With LAK, we obtain for a neutral Al-on-As antisite in Al3As2Sb (I-4m2) (30-atom cell) a theoretical widest gap near the Fermi level of 1.155 eV and a theoretical gap between filled and empty levels of 0.000 eV. Calculations on the trigonal TaSi3C2Ge2(11-20) surface (P3m1) (film thickness 5.1 Å) with PBEsol (remark: doubtful) yield a density of states within about 0.2 eV of the Fermi level of 0.295 states/eV per atom. Calculations on the monoclinic ordered NiGe0.5Si0.5(010) surface (P21/m) (film thickness 10.1 Å) with LDA yield a work function of 4.74 eV. Calculations on the (10-10) surface of Rb2LiRhCl6 (P-3m1) (11.9 Å film) with PBEsol yield an ionization energy of 5.20 eV. With LDA, we obtain for aluminum-site gallium in trigonal AlIn2Sb3 (P3m1) (1 of 4 replaced) (remark: doubtful: it includes the strain energy of another functional's geometry) a substitution energy of 0.15 eV. Calculations on the (010) surface of Ti2SiGe (P-6m2) (5.2 Å film) with PBEsol yield a surface energy of 1.82 J/m². Calculations on silicon-site germanium in orthorhombic titanium monosilicide (Cmmm) (x_Ge = 6.25%) with LDA yield a density of states within about 0.4 eV of the Fermi level of 0.594 states/eV per atom. With r2SCAN, we obtain for monoclinic Al3GaSbAs3 (Pm) a formation energy of -0.46 eV per atom. With SevenNet-0 (machine-learned potential), we obtain for the tetragonal BiSi2NbO8(100) surface (I-4m2) (film thickness 3.4 Å) a surface energy of 0.49 J/m². With LDA, we obtain for cubic cesium lead trichloride (Pm-3m) a formation energy of -1.64 eV per atom. With PBEsol, we obtain for the (100) surface of Nb3MoCN2 (I4mm) (4.4 Å film) a work function of 3.62 eV. With PET-OMAD-S (machine-learned potential), we obtain for neutral argon in an interstitial position in lautite (CuAsS) (24-atom supercell, referenced to the pure elements) a formation energy of 3.04 eV.